Simulation summary

With ωB97M-V with measured sublimation enthalpies, we obtain for the reaction Ni(iPr-dad)2(g) + 10/3 (CH3)2NNH2(g) → Ni(s) + 32/3 CH3NCH2(g) + 4/3 CH4(g) (iPr-dad: 1,4-diisopropyl-1,4-diazabutadiene) (remark: this method missed its lab check) a ΔH_rxn(298 K) of 4.80 eV.
Calculations on the band of the O-H stretch of hydrogen-bonded OH bonded to Mo (one mode per cell) at the reacting site before the step O-MoCl3(OH)* + H2O → O-MoCl2(OH)2* + HCl (earlier: MoCl5 binds at O-H and loses Cl as HCl, then H2O replaces the grafted group's Cl with OH, releasing HCl) on SiO₂(101) (α-cristobalite, 4.9 single silanols/nm²) (supercell cross-section 1.6 nm²) with rev-vdW-DF2 yield an average length of the stretching bonds of 1.013 Å.
Calculations on an O atom (neighbours Ga at 1.77 Å (which has 4 O), Ga at 1.85 Å (3 O), Zn at 2.20 Å (5 O); 3.14 Å from the defect) at an O vacancy (charge 0; the missing O was bonded to 2 Ga and 2 Zn; nearest metals Ga at 1.6 Å, Ga at 1.8 Å, Zn at 2.5 Å, Zn at 2.6 Å and Zn at 2.8 Å) in a-Ga-Zn-O (cation ratio Ga:Zn = 2:1) with HSE06 on r²SCAN geometries (remark: such values missed their lab check; a learned potential made the glass) yield a C_Q(¹⁷O) of -5.94 MHz and an electric field gradient asymmetry parameter of 0.43.
Calculations on amorphous Ru65Ta35 (melt-quenched) with DFT (PBEsol) (remark: a learned potential made the glass) yield a typical nearest-neighbour Ta–Ta separation of 2.96 Å, a typical distance from Ta to its nearest Ru neighbor of 2.53 Å and a typical nearest-neighbour Ru–Ru separation of 2.59 Å.
Calculations on an In atom (bonded to 6 O; 3.96 Å from the defect) at interstitial H (charge -1; as H on metal; nearest metals Ga at 1.6 Å, Ga at 1.8 Å, Ga at 2.8 Å, In at 3.0 Å and Ga at 3.2 Å) in amorphous In-Ga-Zn oxide (In:Ga:Zn = 1:2:1) with DFT (r2SCAN) (remark: such values missed their lab check, which had only other elements; a learned potential made the glass; usually not the lowest form at this charge) yield a ¹¹⁵In nuclear quadrupole coupling constant (C_Q) of -183 MHz and an electric field gradient asymmetry parameter of 0.47.
Calculations on an O atom (bonded to 3 Ga at 1.86 to 1.95 Å) in a-Ga₂O₃ (quenched, defect-free, sample ID 7) with DFT (r2SCAN) (remark: such values missed their lab check; a learned potential made the glass) yield a C_Q(¹⁷O) of 5.06 MHz and an electric field gradient asymmetry parameter of 0.68.
Calculations on H_i in amorphous InGaZnO₄ with a low mass density of 5.24 g/cm³ (sample #2 (168 atoms), Fermi level at the CBM, relative to ½H₂) with DD-PBE0 (remark: a learned potential made the glass; not checked against measurements; includes a lasting rearrangement of the glass) yield a formation energy of a hydroxyl with two nearby trapped electrons at the most stable site in charge state -1 of -0.47 eV.
Calculations on the second transition state in the aqueous cleavage of the Ge-O bond of Ge(OH)-OGeOH (a cluster model of GeO) by HF (3 further explicit waters, etchant at 1 mol/L, associative path; at this point: 2 H transfers) with ωB97M-V/SMD//B3LYP-D4 yield a Ge-O Wiberg bond order (bond to the leaving group) of 0.68, a charge of the central Ge in Knizia's intrinsic atomic orbital scheme of 0.85 e and an IAO charge on the leaving O of -0.89 e.
With r²SCAN+rVV10, we obtain for the ligand transfer F* + Sn(acac)2 → acac* + SnF(acac), which hands acac to a top Hf atom (originally bonded to 5 F and 3 O) on m-HfO₂(1̄11) fluorinated to 18.3 F per nm² (1.31 nm^2 surface supercell) (remark: not checked against measurements; the starting site has a lower form; the surface is metastable, as it has a lower form) an energy of the most stable bound state found, relative to the separated reactants of -2.71 eV and a reaction energy from the most strongly bound state found to the separated products of 1.98 eV.
Calculations on a recoiling Te atom in Sb2Te3 (tetradymite structure, bonded to 3 Sb, 140-atom cell at 0 K, at r2SCAN+rVV10's lattice, kicked along [-1 0.34 0.66 -0.45], 100° from pointing at a bonded neighbour, on a line that passes 1.7 Å from the Te atom 3.5 Å ahead, one trajectory after a recoil of 17.2 eV) with r²SCAN molecular dynamics yield a distance between the recoiling atom and its original site 77.66 fs into the recoil of 3.08 Å, a distance between the recoiling atom and its original site 116.51 fs into the recoil of 3.45 Å, a distance between the recoiling atom and its original site 176.63 fs into the recoil of 3.44 Å, a distance between the recoiling atom and its original site 266.63 fs into the recoil of 3.66 Å, a distance between the recoiling atom and its original site 394.13 fs into the recoil of 3.36 Å and a distance between the recoiling atom and its original site 589.13 fs into the recoil of 2.55 Å.
Calculations on gaseous TaF (name: tantalum monofluoride) with binary-encounter-Bethe (BEB) theory on G0W0 levels//ωB97X-D3(BJ) (remark: not checked against measurements) yield a ⟨σ_ion v⟩ for Maxwellian electrons at kT_e = 2 eV of 1.3e-15 m³/s, a ⟨σ_ion v⟩ for Maxwellian electrons at kT_e = 3 eV of 6.2e-15 m³/s, a ⟨σ_ion v⟩ for Maxwellian electrons at kT_e = 5 eV of 2.4e-14 m³/s and a ⟨σ_ion v⟩ for Maxwellian electrons at kT_e = 10 eV of 8.2e-14 m³/s.
Calculations on Ru substituting for Sc at the Σ11 (113)[1-10] symmetric tilt grain boundary in L12 Al3Sc (one solute atom per 1.11 nm²) with DFT (PBEsol) (remark: not checked against measurements) yield an E_seg at the most stable segregation site, relative to a substitutional site in bulk Al₃Sc (negative if bound) of -1.07 eV.
With LAK on r²SCAN geometries, we obtain for an In atom (bonded to 5 O; 3.67 Å from the defect) at an O vacancy holding one H (charge +1; as H on metal; the missing O was bonded to 2 In and 2 Zn; nearest metals Zn at 1.8 Å, Zn at 2.0 Å, In at 2.1 Å, In at 3.0 Å and In at 3.7 Å) in a-In-Zn-O (cation ratio In:Zn = 2:1) (remark: such values missed their lab check, which had only other elements; a learned potential made the glass; includes a lasting rearrangement of the glass) a ¹¹⁵In nuclear quadrupole coupling constant (C_Q) of 163 MHz.
With rev-vdW-DF2, we obtain for the transfer of one hydrogen atom from AlH(CH₃)₂* to the surface, leaving Al(CH₃)₂*, on Al/Ni-terminated NiAl(110) with Ni preadsorbed at an areal density of 22.4 nm⁻² (cell cross-section 0.94 nm^2) (remark: this method missed its lab check on clean surfaces' barriers) an apparent activation barrier, referenced to the gas-phase reactant of -2.63 eV and a transition-state energy relative to that on the clean surface, both referenced to the gas phase of -0.92 eV.
Calculations on an O atom (neighbours Ga at 1.88 Å (which has 4 O), Zn at 1.99 Å (4 O), Zn at 2.08 Å (5 O), Zn at 2.20 Å (4 O); 2.79 Å from the defect) at an O vacancy (charge 0; the missing O was bonded to 2 In and 2 Zn; nearest metals Zn at 1.4 Å, In at 1.8 Å, Zn at 2.3 Å, In at 3.1 Å and Zn at 3.2 Å) in a-In–Ga–Zn–O with cation ratio In:Ga:Zn = 1:3:2 (broadened by 1 eV, energy scale aligned to the experimental peak of ZnO) with r²SCAN with half a core hole (remark: not checked against measurements; a learned potential made the glass) yield a cross section at the 1st of 4 maxima in the O K-edge NEXAFS spectrum of 1.39 Mb, a X-ray absorption cross-section σ at the 2nd of 4 O K-edge peaks of 0.98 Mb, an absolute height of the 3rd of 4 oxygen K-edge absorption peaks of 0.58 Mb and a σ_peak (O K-edge, peak 4 of 4) of 0.59 Mb.
Calculations on gaseous SiF3(iPr-amd) (name: (N,N'-diisopropylacetamidinato)trifluorosilane) with binary-encounter-Bethe (BEB) theory on Hartree-Fock orbitals with an ωB97M-V threshold (remark: not checked against measurements) yield a total EI cross section (10 eV) of 0.212 Å², a total EI cross section (12 eV) of 0.508 Å², a total EI cross section (15 eV) of 1.62 Å², a total EI cross section (20 eV) of 6.39 Å², a total EI cross section (30 eV) of 15.3 Å² and a total EI cross section (50 eV) of 24.0 Å².
Calculations on TS3 (aq.) of Si-N hydrolysis in cluster Si(NHSiH₃)₂F-NHSiH₃ modelling Si3N4 under acid, H₃O⁺ (3 further explicit waters, etchant at 1 mol/L, associative path; at this point: H transfer) with ωB97M-V/SMD//B3LYP-D4 yield a Si-N Wiberg bond order (bond to the leaving group) of 0.43 and an IAO charge on the leaving N of -0.93 e.
With DFT (r2SCAN), we obtain for polar Pca2₁ HfO₂ with cation-site fractions of 6.25% Y and 6.25% P (stress-free, Hf₂₈Y₂P₂O₆₄ SQS supercell, one configuration) a one third of the trace of the static dielectric tensor at fixed strain of 26.0, an ε11^S (static, a = long axis) of 20.3, an ε22(0), electronic plus ionic, at fixed strain of 26.1 and a static dielectric constant parallel to the polarization axis c at constant strain of 31.6.
Calculations on polar orthorhombic (Pca21) HfO2 with Mg on 6.25% of the cation sites and compensating vacancies on 3.12% of the O sites (clamped to the polar phase's (111) plane at +2% biaxial strain, in its own lowest orientation, one quasi-random Hf30Mg2O62 cell) with r²SCAN+rVV10 yield a crystal volume per cation-sublattice site of 33.61 Å³ and a σ∥ (mean in-plane stress, tensile positive) of 5.5 GPa.
Calculations on a Cl atom (bonded to 3 Rh of the surface) of the adsorbed product of the step SiCl4 → SiCl3* + Cl* on clean Rh(111) (adsorbed at an areal density of 1.01/nm²) with RPBE ΔSCF on r²SCAN+rVV10 geometries (remark: its lab check passed, but had no case like this; the product may have lower forms) yield a Cl 2p3/2 core-level binding energy relative to EF (calibrated against one experimental peak) of 198.64 eV.
With rev-vdW-DF2, we obtain for an ordered monolayer of the thiol C6H5F9S (R-SH → RS* + ½ H2, R = 1H,1H,2H,2H-perfluorohexyl) on clean Ru(0001) (2.65 molecules/nm², 1 per cell) (remark: this kind of calculation missed its lab check; such changes were mostly too negative) a Φ_coated − Φ_uncoated of -0.32 eV.
Calculations on an ordered alloy formed by replacing 1 out of every 16 Si atoms with Ga in Si (silicon) [Fd3̄m] (charge-neutral Si₁₅Ga cell with F4̄3m symmetry) with DFT (r2SCAN) (remark: good to about 1 Å³) yield a solute-induced change in volume ΔV per atom of gallium, referenced to the pure matrix of 2.9 Å³.
With rev-vdW-DF2, we obtain for H/Mo₃Si(110) (adatom, Si-terminated surface, preadsorbed N at 14.8 nm⁻²) (cell cross-section 1.35 nm^2) (remark: the surface itself rearranges; the layer rearranges into a lower form than its reference; the layer has a lower arrangement that the search missed; may include a further rebuilding of the surface) a nearest surface Si distance from adsorbate H of 1.48 Å.
With LAK on r²SCAN geometries, we obtain for In2O3 (Ia-3) with Ce on 3.12% of the In sites (9.5×10²⁰ cm⁻³) (periodic array of neutral dopants, site beside 6 O, at the undoped r2SCAN lattice, site symmetry 2, no spin-orbit coupling) (remark: not checked against measurements; another form is close in energy, and other methods may prefer it; dopant states pin the Fermi level, so the carrier count is an estimate) a host-core-aligned shift of the valence band maximum (VBM) with doping of -0.039 eV, an unfolded weight at the valence band edge Ev of 96 %, a percentage contribution of cerium to the valence band maximum (VBM) of 0.4 %, a spin splitting at the top of the valence band (E_minority − E_majority) of 0.000 eV, a CBM shift upon doping, with host-core alignment of 0.104 eV and a fraction of spectral weight preserved at the conduction band edge of 95 %.